First-principles data

## ordered InP0.5Sb0.5 [P-3m1], neutral antisite indium on the phosphorus sublattice (site 2 of 2), 36-atom supercell
PBEsol results
DOS within ~0.4 eV of EF: 0.447 states/eV per atom

## V3Al [Pm-3n], Hg substituting for Al, 1 in 8
PBEsol results
DOS within ~0.4 eV of EF: 1.408 states/eV per atom
net spin magnetisation per cell: 0.000 μB
maximum site-projected spin moment: 0.000 μB

## Sr3Cd4La [P4/mmm]
vdW-DF-cx results
DOS within ~0.4 eV of EF: 0.787 states/eV per atom

## Mg3Y3Ag2Zn [P31m], neutral antisite magnesium on the silver sublattice, 27-atom supercell
r²SCAN results
DOS within ~0.4 eV of EF: 0.716 states/eV per atom

## Y2IrGa3 [P63/mmc], aluminum replacing gallium, 1 in every 18 substituted
BLYP results
DOS within ~0.4 eV of EF: 0.553 states/eV per atom

## Fe3Co2Ni3 [P3m1]
optB88-vdW results
DOS within ~0.4 eV of EF: 1.288 states/eV per atom
spin polarization ratio near the Fermi energy: -24.47 %
maximum site-projected spin moment: 2.343 μB

## IrAl3 [P63/mmc], As substituting for Ir, 12.5% As
HSE06 results
DOS within ~0.4 eV of EF: 0.168 states/eV per atom

## SnSi8C [Cm], neutral silicon-site vacancy (site 7 of 8), 30-atom supercell
TPSS results
DOS within ~0.4 eV of EF: 0.289 states/eV per atom

## Pd8AgZn2 [C2/m], neutral H interstitial, 33-atom cell
WC results
DOS within ~0.4 eV of EF: 0.753 states/eV per atom

## Ta3AlC2 [P63/mmc]
MS2 results
DOS within ~0.4 eV of EF: 0.183 states/eV per atom

## Nb3Te [Pm-3n]
HSEsol results
DOS within ~0.4 eV of EF: 0.389 states/eV per atom

## La2NiN2 [I4/mmm], neutral nitrogen-site vacancy, 25-atom supercell
HSE06 results
DOS within ~0.4 eV of EF: 0.169 states/eV per atom